DFT results

Task: estimate the MACE-MPA-0 (machine-learned potential) result for Cs2InBiI6 in R-3, no. 148.
Answer: minimum optical phonon frequency ω$_{min}$ at the Γ point (imaginary modes negative) 17.47 1/cm

Q: What does PET-OMat-S (machine-learned potential) give for Zr$_{3}$NbAl$_{2}$C$_{2}$ in P3m1?
A: The minimum optical phonon frequency ω$_{min}$ at the Γ point (imaginary modes negative) is 68.58 1/cm.

Task: estimate the GFN1-xTB (tight binding) result for W$_{3}$MoS$_{7}$Te in P3m1 (remark: doubtful: it relaxed to a cell whose proportions differ from the given one's by over 8%).
Answer: minimum optical phonon frequency ω$_{min}$ at the Γ point (imaginary modes negative) 15.13 1/cm

Q: What does PET-OMat-S (machine-learned potential) give for Sn6GeC5 in P3m1?
A: The minimum optical phonon frequency ω$_{min}$ at the Γ point (imaginary modes negative) is -301.2 1/cm.

Q: What does rVV10 give for C$_{6}$F$_{8}$O$_{4}$ in P-1 (under 3 GPa pressure)?
A: The minimum optical phonon frequency ω$_{min}$ at the Γ point (imaginary modes negative) is 70.46 1/cm.

Task: estimate the r²SCAN result for HgMg3S4 in R3m.
Answer: minimum optical phonon frequency ω$_{min}$ at the Γ point (imaginary modes negative) 30.28 1/cm

Task: estimate the rVV10 result for C$_{2}$H$_{7}$N$_{3}$S$_{2}$ in P-1.
Answer: minimum optical phonon frequency ω$_{min}$ at the Γ point (imaginary modes negative) 61.59 1/cm

Q: What does HSE06+D3(BJ) give for C$_{3}$H$_{9}$ISn in P2$_{1}$/m?
A: The minimum optical phonon frequency ω$_{min}$ at the Γ point (imaginary modes negative) is 26.19 1/cm.

Task: estimate the PET-OMat-S (machine-learned potential) result for FeCuO$_{3}$ in R-3.
Answer: minimum optical phonon frequency ω$_{min}$ at the Γ point (imaginary modes negative) 170.7 1/cm

Q: What does r2SCAN+rVV10 give for Ti$_{2}$ZrMoS$_{8}$ in P2/m (remark: doubtful)?
A: The minimum optical phonon frequency ω$_{min}$ at the Γ point (imaginary modes negative) is 34.19 1/cm.

Q: What does PET-OMAD-S (machine-learned potential) give for Be$_{2}$Si$_{2}$P$_{3}$As in C2?
A: The minimum optical phonon frequency ω$_{min}$ at the Γ point (imaginary modes negative) is 146.7 1/cm.

Task: estimate the r²SCAN result for cubic double perovskite Ba$_{2}$YNbO$_{6}$ (under biaxial strain of +2.4% in the (001) plane).
Answer: minimum optical phonon frequency ω$_{min}$ at the Γ point (imaginary modes negative) -80.20 1/cm